First-principles data

r2SCAN ΔSCF on r2SCAN+rVV10 geometries run on amorphous SiO2 with 4.1 Si-CH3 per nm², Cl atom (bonded to Ta; Cl-Ta 2.25 Å) of intact adsorbed TaCl5, coverage 0.69 per nm² (remark: not checked against measurements; one small patch, and a learned potential made the glass) finished: Cl 2p3/2 CLS (ref. Cl bonded to Ta in TaCl5 gas, heavy-neighbour distance 2.27 Å) = -1.36 eV, initial-state part of the Cl 2p3/2 shift (relative to Cl bonded to Ta in gaseous TaCl5, 2.27 Å from its heavy neighbour) = -0.65 eV, final-state (screening) part of the Cl 2p3/2 shift (relative to Cl bonded to Ta in gaseous TaCl5, 2.27 Å from its heavy neighbour) = -0.71 eV
PBEsol ΔSCF on r2SCAN+rVV10 geometries run on clean (0001) surface of ruthenium, Cl atom (in Cl2MoO; bonded to Mo) of the adsorbed product of the step MoO2Cl2 → MoOCl2* + O*, coverage 0.99 per nm² (remark: not checked against measurements; the product may have lower forms) finished: Cl 2p3/2 binding energy plus the adsorbate-free surface's work function minus the 2p3/2 binding energy of Cl bonded to Mo in gaseous MoO2Cl2 = -3.29 eV
PBEsol ΔSCF on r2SCAN+rVV10 geometries run on clean (110) surface of molybdenum, Cl atom (bonded to 3 Mo of the surface) of reacted HCl (split into Cl (on Mo) and H (on Mo)), coverage 0.89 per nm² (remark: not checked against measurements; other products may be lower) finished: Cl 2p3/2 binding energy plus the adsorbate-free surface's work function minus the 2p3/2 binding energy of Cl bonded to H in gaseous HCl = -3.20 eV